compound & symmetry & system & method & remark & result \\
\hline
trigonal CaIrO6Rh & P-31m & - & SevenNet-l3i5 (machine-learned potential) & - & bulk elastic modulus 84 GPa \\
rhombohedral Ag6Ta7 & R-3m & - & r²SCAN & doubtful: it includes the strain energy of another functional's geometry & formation energy per atom 0.45 eV/atom \\
rhombohedral MoNi3 & R-3m & - & r²SCAN & - & bulk elastic modulus 214 GPa \\
NbMnRuGa & F-43m & -4.5% biaxial strain in the (001) plane & PBEsol+DMFT & - & long-time d-shell moment in the paramagnet (maximum over sites) 1.183 Bohr magnetons; maximum equal-time d-shell moment 2.225 Bohr magnetons; quasiparticle mass renormalisation 1.974 \\
Ru2PtPdNi4 & Pmm2 & on the lattice of Fe2PtPdNi4 & r²SCAN & - & mean nearest-neighbour (NN) spacing 2.523 Å; ⟨d⟩ from the Ru site to its 12 NNs 2.583 Å \\
tetragonal AuPt5 & P4/mmm & - & HSE06 & - & formation energy per atom 0.01 eV/atom \\
monoclinic Au2Ba2LuScTe6 & C2/m & - & PET-OMat-S (machine-learned potential) & - & cell volume per atom 31.6 A^3/atom \\
TaNb2MoC4 & P1 & P1 order & PET-MAD-S 1.6 (machine-learned potential) & - & bulk elastic modulus 262 GPa \\